Computed values

## m-HfO2, Te-for-O substitution (TeO), 3-fold Hf-coordinated O site, mean distance 2.08 Å, total magnetic moment 0 μB for q = +2 and 1 μB for q = +1
HISS results
remark: it has rearranged away from the named sites; one charge is never the lowest (negative U); the host also self-traps holes; such values missed their lab check
0 K emission peak width (FWHM) for capture of a VBM hole by the +1 charge state: 0.50 eV

## monoclinic (P21/c) Hf0.5Zr0.5O2 with Ba on 3.12% of the cation sites and compensating vacancies on 1.56% of the O sites, clamped to the polar phase's (001) plane at +1% biaxial strain, in its own lowest orientation, one quasi-random Zr16Hf15BaO63 cell
r2SCAN results
remark: not checked against measurements
theoretical E_g (counting any defect levels): 4.27 eV

## amorphous SiO2 with 4.1 OH per nm², band of the antisymmetric Si-O stretch of O bonded to two Si (mixed with the bend of OH bonded to Si; one mode per cell) at the reacting site before the step O-H* + O-SiMe2(NMe2)* → (O)2SiMe2* + HNMe2 (earlier: SiMe2(NMe2)2 binds at O-H and loses NMe2 as HNMe2), 1.5 nm² cell
rev-vdW-DF2 results
remark: such values missed their lab check in r2SCAN+rVV10; one small patch, and a learned potential made the glass
wave number (harmonic): 1016 1/cm

## clean RuAl(110) slab, Sn atom (bonded to 3 Cl, and to Ru of the surface) of intact adsorbed SnCl4, at a coverage of 1.00/nm²
RPBE ΔSCF on r2SCAN+rVV10 geometries results
remark: not checked against measurements; partly dissociated, with a bond stretched by over 18%; at best metastable, as a reacted form is lower
ΔE_B(Sn 3d5/2) relative to Sn bound to 4 Cl in SnCl4(g), with the adsorbate-free work function φ added to the Fermi-referenced E_B: -4.33 eV

## reaction Ru(C2H5)Cp(CO)2* → Ru(C2H5)Cp(CO)* + CO* on Ru(0001) precovered with 5.0 C2H5 per nm², 1.59 nm² surface supercell
rev-vdW-DF2 results
remark: this method missed its lab check on clean surfaces' barriers; the layer rearranges into a higher form than its reference, and a lower one may exist; the search may have missed a lower arrangement of the layer
intrinsic activation energy of the surface step, from the adsorbed reactant: 0.64 eV
apparent activation energy relative to the gas-phase reactant: -0.49 eV

## reaction Al(C2H5)(Cp)* → Al(Cp)* + C2H5* on Al-terminated γ-TiAl(110)
harmonic transition-state theory on RPBE//rev-vdW-DF2 results
remark: the saddle has no imaginary mode on a rigid slab
200 °C forward rate constant, log10(k/s⁻¹): 12.2
300 °C forward rate constant, log10(k/s⁻¹): 12.3
400 °C forward rate constant, log10(k/s⁻¹): 12.3
log10 of the reverse rate coefficient in s⁻¹ per surface site at 300 °C, for unit coverages of the reacting species: 8.6

## Ti2AlN (#194), geometry optimized at the r²SCAN level
PBEsol + Boltzmann transport with a constant mean free path results
remark: the same calculation in r2SCAN missed its lab check
ordinary low-field Hall coefficient R_H for B ∥ a at 295 K (negative for electrons): -0.664 ×10⁻¹⁰ m³/C
ordinary Hall coefficient R_0 in the low-field limit (T = 295 K, H ∥ c, negative for electrons): -3.10 ×10⁻¹⁰ m³/C
ordinary R_H at 295 K (low-field limit, directional average, negative if electron-like): -1.48 ×10⁻¹⁰ m³/C

## Si DB with three C nearest neighbours near the interface of SiO2/4H-SiC, polar faces, 0.8 Å into the 4H-SiC from interface 1, the Si face, (0001), of 4H-SiC against SiO2, total charge 0, reaction: Si• + HF → Si-F + H
r2SCAN+rVV10 results
remark: one path at one site in one model; the released atom ends up bonded, not free; not checked against measurements
IS energy referenced to the separated reactants, neutral dangling bond and gas-phase HF: -0.59 eV
E_FS relative to neutral DB + HF(g): -2.37 eV
total-energy change from separated reactants to separated products: -0.16 eV